Computed values

formula  theory  remark  log10 of the compensating charge per cm³
GaAs, doped with 10^18.1 cm⁻³ Zn, grown at 600 °C with anion share 0.5  Ours   (r²SCAN)  an upper limit  12